At the rVV10 level, AtIBr₂ in Cmc2₁ shows a B0 of 13 GPa.
At the r2SCAN level, Pt₂Co₃Rh in Pmm2 shows a maximum spin magnetic moment on a single atom of 2.180 Bohr magnetons.
At the r2SCAN level, ZrTi₂PdSi₄ in Pm (+1.6% biaxial strain in the (010) plane) shows a unit-cell edge length a of 5.253 Å, a unit-cell edge length b of 3.649 Å, a lattice constant c of 6.639 Å, a crystal density of 5.311 g/cm^3, a mean nearest-neighbor separation of 2.537 Å and a distance from titanium to the closest atom in its first coordination shell of 2.571 Å.
According to rMS-RPBEl, Zr₃MnAl₃Si₂ in P6̄2m has a near-Fermi-level density of states (DOS, window half-width ≈ 0.2 eV) of 0.446 states/eV per atom.
According to LAK, TlInMnSnI₆ in R3 (remark: doubtful: it includes the strain energy of another functional's geometry) has a formation energy of -0.84 eV/atom.
At the r2SCAN level, AgCu₂HfSe₄ in I4̄2m shows a calculated energy gap of 0.00 eV.
According to r2SCAN0, C4H9PO4S in Pc (+1% uniaxial strain along [001]) has a calculated energy gap of 6.38 eV.
At the MACE-MPA-0 (machine-learned potential) level, Ga2Al2AsSb3 in C2 shows a volume per atom of 28.1 Å^3/atom.
According to optB88-vdW, MnInF₆ in R3̄m has a near-Fermi-level density of states (DOS, window half-width ≈ 0.2 eV) of 0.160 states/eV per atom, a spin polarisation near the Fermi level of -9.67 % and a maximum spin magnetic moment on a single atom of 2.447 Bohr magnetons.
According to LDA, In₄Te₂SeS in R3m (+0.75% biaxial strain in the (0001) plane) has a volume per atom of 30.4 Å^3/atom.
At the SCAN level, In₄PAsSb₂ in Ama2 (remark: doubtful: it includes the strain energy of another functional's geometry) shows a total-energy difference E − E(ordered I4̄2m) of -0.067 meV per atom.
According to PBEsol, LuAuAg in I4mm has a B0 of 112 GPa.